Q: What does r2SCAN+rVV10 give for hexagonal Ru(0001) with a hexagonal PdTe(0001) overlayer?
A: The work of interfacial separation is 2.52 J m⁻², the shortest interatomic distance across the interface is 2.57 Å and the work function of the film minus that of the substrate is -0.251 eV.

Q: What does a dielectric-dependent hybrid+SOC give for the interface of AgTaO$_3$ with Y$_{0.5}$La$_{0.5}$ScO$_3$, (001) orientation, at the in-plane lattice constant of PbTiO$_3$?
A: The valence band offset (first layer relative to the second layer) is 0.625 eV, the computed band gap E$_g$ of the first layer is 3.33 eV and the computed band gap E$_g$ of the second layer is 6.36 eV.

Q: What does r2SCAN+rVV10 with HSE06 band edges give for a cubic TiN(100) contact on tetragonal Sr$_3$Ti$_2$O$_7$(001), coincidence cell 2 (remark: this method failed a lab check: a barrier's change between two metals on one substrate)?
A: The n-type barrier height is 0.0775 eV and the p-type barrier height is 3.37 eV.

Q: What does r2SCAN+rVV10 with HSE06 band edges give for Fm-3m MgO(100) on R-3m RbTmS2(0001) (remark: 4f levels left out)?
A: The valence band offset (film relative to the substrate) is -3.99 eV and the conduction band offset (film relative to the substrate) is -0.478 eV.

Task: estimate the r2SCAN+rVV10 with HSE06 band edges result for a tetragonal MnPd(101) contact on orthorhombic MgB$_4$(001) (remark: this method failed a lab check: a barrier's change between two metals on one substrate).
Answer: n-type barrier height 0.868 eV and p-type barrier height -0.194 eV

Q: What does r2SCAN+rVV10 with HSE06 band edges give for MoTeS/MoSeTe bilayer (remark: unreliable, as it has next to no gap; this method failed a lab check: barrier for holes)?
A: The valence band offset (bottom layer relative to the top layer) is 1.08 eV.

Task: estimate the HSE06 with r2SCAN's spin-orbit shift result for MoSeS/In2Se3-tet bilayer.
Answer: computed band gap E$_g$ of the bottom layer 1.50 eV and computed band gap E$_g$ of the top layer 1.94 eV

Task: estimate the r2SCAN+rVV10 with HSE06 band edges result for I4/mcm AgAuF4(110) on Cmc21 ZrGeTe4(010).
Answer: valence band offset (film relative to the substrate) -1.57 eV and conduction band offset (film relative to the substrate) 0.0957 eV